- FeAu2In (space group Pmmm), +3% uniaxial strain along [100]: HSE06 volume per atom 18 Å³/atom
- Pb7SnS6Se2 (space group C2/m), -1% biaxial strain in the (100) plane: r2SCAN volume per atom 27 Å³/atom
- monoclinic ordered Sn$_{0.5}$Si$_{0.5}$O$_{2}$ (space group Cc): optB88-vdW volume per atom 16 Å³/atom
- monoclinic Ti$_{2}$ZrSiGe$_{5}$ (space group C2): PBEsol volume per atom 16 Å³/atom